Computed values

With rev-vdW-DF2, we obtain for MeCpH adsorbed on Ir(211) (MeCpH: 1-methylcyclopentadiene) a nearest surface Ir distance from adsorbate C of 2.15 Å and a longest carbon-carbon bond length in the adsorbate of 1.53 Å.